DFT results

| compound | case | theory | remark | result |
|---|---|---|---|---|
| the aqueous cleavage of the Si-Br bond of Si(SiH3)3-Br (a cluster model of silicon after a halogen's etch) by acid hydrolysis with H3O⁺ | 4 further explicit waters, etchant at 1 mol/L, associative path | LC-ωPBE-D3(BJ)/SMD//B3LYP-D4 | this method missed its lab check; in ωB97M-V/SMD it lies below a neighboring minimum, so is no barrier from that side; probably too high, as the hydronium must stay beside the bond | Gibbs free energy of TS2 (Si–Br bond cleavage with H transfer) relative to the separated reactants at 25 °C 40.7 kJ/mol |
| the reaction CH3OH* → CH3O* + H* on Mo(110) precovered with 8.9 Cl per nm² | 1.12 nm² cell | optB88-vdW//rev-vdW-DF2 | the same calculation in rev-vdW-DF2 missed its lab check on clean surfaces' barriers; it binds differently on the clean surface | ΔΔE_TS (covered − clean, each vs. gas phase) 1.15 eV |
| H₂O* on Al/Rh-terminated RhAl(110) precovered with 8.9 O*/nm² | simulation cell of 1.01 nm² in the surface plane | RPBE//rev-vdW-DF2 | the same calculation in rev-vdW-DF2 missed its lab check on clean surfaces; the surface itself rearranges; may include a further rebuilding of the surface | adsorption energy (negative values indicate binding) -0.73 eV; adsorption energy difference from the bare surface (positive if weaker) -0.57 eV |
| Cl-doped Σ17(530)[001] symmetric tilt grain boundary in bcc W | substitutional at W site, 1.14 solute atoms/nm² | PBEsol + Landauer transport | the same calculation in r2SCAN missed its lab check on pure metals' clean boundaries; may not be converged | solute-induced increase in specific grain boundary resistance -0.030 fΩ m²; resistance–area product (RA) 1.36 fΩ m²; mean electron reflectivity 55.7 %; ballistic Landauer conductance per unit area 0.4086 ×10¹⁵ S/m² |